At the HISS level, an intact In–O bond close to the Al₂O₃/In₀.₅Ga₀.₅As(001) interface with cation termination (0.5 Å into the amorphous Al2O3 from interface 1, the upper cation-terminated (001) face of In0.5Ga0.5As against Al2O3, total charge 0, reaction: In-O + H2O → In-OH + H-O) (remark: one path at one site in one model; not checked against measurements) shows an initial-state energy, EIS, with the lone neutral site and H₂O in the gas phase as the energy zero of 0.62 eV and a relative energy of the transition state (zero: separated neutral site and H₂O gas molecule) of 1.09 eV.

According to HISS, a normal Si-O bond close to the Si(001)/HfO₂ interface (0.4 Å into the Si from interface 1, the upper (001) face of Si against HfO2, total charge 0, reaction: Si-O + H2O → Si-OH + H-O) (remark: one path at one site in one model; the bonds that change differ from those named; not checked against measurements) has an initial-state energy, EIS, with the lone neutral site and H₂O in the gas phase as the energy zero of 0.14 eV, a relative energy of the transition state (zero: separated neutral site and H₂O gas molecule) of 1.73 eV and an energy of the final state with respect to the neutral site plus free H₂O of 0.87 eV.

According to r²SCAN+rVV10, an O vacancy near the interface of HfO2/SiO2 on Si0.75Ge0.25(001) strained to Si (2.6 Å into the amorphous SiO2 from interface 1, the upper (001) face of Si0.75Ge0.25 against SiO2, total charge 0, reaction: among the atoms of Si-Si + H2O, a step that breaks Si-H and O-H and forms Si-H and O-H) (remark: one path at one site in one model; not checked against measurements) has an initial-state energy, EIS, with the lone neutral site and H₂O in the gas phase as the energy zero of -3.07 eV and an energy of the final state with respect to the neutral site plus free H₂O of -3.05 eV.

At the r²SCAN+rVV10 level, a regular Si-Si bond near the interface of SiO2 on Si0.75Ge0.25(001) strained to Si (1.5 Å into the Si0.75Ge0.25 from interface 1, total charge 0, reaction: Si-Si + H2O → Si-OH + H-Si) (remark: one path at one site in one model; not checked against measurements) shows an initial-state energy, EIS, with the lone neutral site and H₂O in the gas phase as the energy zero of -0.41 eV and an energy of the final state with respect to the neutral site plus free H₂O of -0.45 eV.

According to HSE06, an unbroken Si–O bond near the interface of nitrided SiO₂ on (001) silicon (0.9 Å into the amorphous SiO2 from interface 1, total charge 0, reaction: among the atoms of Si-O + H2O, a step that breaks O-H and forms Si-O and O-H) (remark: one path at one site in one model; the reactants have a lower arrangement; not checked against measurements) has an initial-state energy, EIS, with the lone neutral site and H₂O in the gas phase as the energy zero of -0.05 eV.

According to r²SCAN+rVV10, an intact Si-O bond near the interface of HfO₂/SiO₂ on Si(110) (1.0 Å into the amorphous SiO2 from interface 1, the upper (110) face of Si against SiO2, total charge 0, reaction: among the atoms of Si-O + H2O, a step that breaks O-H and forms O-H, O-Hf and Si-O) (remark: one path at one site in one model; may include a change elsewhere in the stack; not checked against measurements) has an initial-state energy, EIS, with the lone neutral site and H₂O in the gas phase as the energy zero of -0.04 eV and an energy of the final state with respect to the neutral site plus free H₂O of 0.29 eV.